Simulation summary

We ran HSE03 on Ta2O5 in Cmmm and found that its calculated bandgap energy is 3.30 eV. Measurements on Ta2O5 (phase not stated) find a band gap of 4.0 eV (approximate). When Sc4AlN5 in R-3m is calculated with MACE-MPA-0 (machine-learned potential), the G_Hill is 150.7 GPa, the Young's modulus (Voigt–Reuss–Hill average) is 364.4 GPa, the elastic modulus C11 is 424.0 GPa, the elastic modulus C12 is 117.3 GPa, the elastic modulus C13 is 84.64 GPa and the elastic modulus C33 is 457.6 GPa. When KV2F7 in Cmmm is calculated with PBE+U, the calculated E_CBM − E_VBM over the mesh k-points only (may exceed the true E_g, taken as 0 if below 0.1 eV) is 2.77 eV. When TiV2NbO8 in Cmmm ((100)-plane biaxial strain: +2.4%) is calculated with r2SCAN+D3(BJ), the DOS within ~0.4 eV of E_F is 0.329 states/eV per atom, the spin polarization near the Fermi level is 99.76 % and the max. atomic spin moment m_s is 1.174 μ_B. When Sr2HfTaO6 in C2/m is calculated with DFT (LDA), the minimum optical phonon frequency ω_min at the Γ point (imaginary modes negative) is 64.92 cm-1. We ran revPBE+D3 on SnGeO4 in P21/c ((001)-plane biaxial strain: +0.5%) and found that its harmonic average of the effective mass of holes over crystal directions is 1.588 m_e. We ran DFT-r2SCAN on HfTaC in P3m1 (remark: doubtful: the cell is unstable against strain in DFT) and found that its elastic modulus C11 is 420.7 GPa, its elastic modulus C12 is 100.8 GPa, its elastic modulus C13 is 96.24 GPa, its elastic modulus C33 is 426.2 GPa and its elastic modulus C44 is -16.16 GPa. We ran DFT-PBEsol on PbSrTi2O6 in P4mm (remark: doubtful) and found that its harmonic average of the effective mass of holes over crystal directions is 1.540 m_e. When spinel CdCr2S4 in Fd-3m is calculated with DFT-PBEsol, the calculated bandgap energy is 0.19 eV. As measured, it has an optical gap of 1.57 eV (spinel, optical measurements). We ran HSE06@PBE on a sheet of InSb3S6 (remark: doubtful) and found that its ionization energy is 5.84 eV. We ran SevenNet-l3i5 (machine-learned potential) on VAu4 in I4/m ((110)-plane biaxial strain: -2.4%) and found that its atomic volume is 17.2 Å³/atom. We ran rev-vdW-DF2 on MgSnO2 in P4/nmm and found that its harmonic average of the effective mass of holes over crystal directions is 1.099 m_e. When Ga3AlP3Sb in Pmm2 (same cell size and shape as Ga3AlAs3Sb) is calculated with DFT-r2SCAN, the harmonic average of the effective mass of holes over crystal directions is 0.174 m_e. When La2Au2MgSn in P3m1 is calculated with PET-OMat-S (machine-learned potential), the bulk modulus K is 56 GPa. We ran DFT-PBE on Cd2ZnN2 in I4/mmm (remark: doubtful: it includes the strain energy of another functional's geometry) and found that its E_form is 0.48 eV atom⁻¹. We ran PET-OMat-S (machine-learned potential) on Si2CO6 in C2 ((001)-plane biaxial strain: -0.5%) and found that its E_strained − E_unstrained is 0.272 meV/atom and its mean biaxial stress (tension positive) is -0.829 GPa.